Calculated properties

Task: estimate the r²SCAN+rVV10 result for the reaction O-H* + HfCl4 → O-HfCl3* + HCl on OH/H-terminated Si(100)-(2×1) (one of each per dimer, all OH on the same side of the dimer row) (cell footprint 1.18 nm²) (remark: this method missed its lab check on barriers).
Answer: surface reaction barrier starting from the adsorbed state 0.68 eV and transition-state energy relative to the separated reactants -0.57 eV

Task: estimate the RPBE//r²SCAN+rVV10 result for the etch step (*O)3Si(OH) + HCl(g) → (*O)3SiCl + H2O(g) (HCl replacing OH) on a-SiO2 slab carrying 1.4 free OH per nm² of surface (Si site with initial Si-O bond lengths of 1.62, 1.64, 1.64 and 1.66 Å, cleavage of the 1.62 Å bond, 1.45 nm² surface cell) (remark: r2SCAN+rVV10 missed its lab check on barriers; one patch of a glass that a learned potential made; one site of one small amorphous model; other bonds change too; the surface is metastable, as it has a lower form).
Answer: E_act (adsorbed reactants → TS) 1.27 eV, transition-state energy relative to the separated reactants 1.20 eV and transition-state energy relative to the adsorbed products 1.06 eV